First-principles data

GaN, nitrogen self-interstitial complexed with a manganese-on-gallium substitution, charge +1, spin 2, about Cs symmetry, nucleus: Mn with 5 N at 1.83 to 2.03 Å, part of the defect and with the most spin by HSE06 hybrid DFT (remark: not checked against measurements; a state with opposed spins is lower; not HSE06's ground state) -> quadrupole coupling eQVzz/h of ⁵⁵Mn 50.0 MHz, field-gradient asymmetry η 0.15
rutile TiO2, manganese-on-titanium substitution, charge -2, spin 5/2, about D2h symmetry, nucleus: Mn with 6 O at 2.07 to 2.11 Å, part of the defect and with the most spin by DD-PBE0 on HSE06 geometries (remark: not checked against measurements) -> quadrupole coupling eQVzz/h of ⁵⁵Mn 15.5 MHz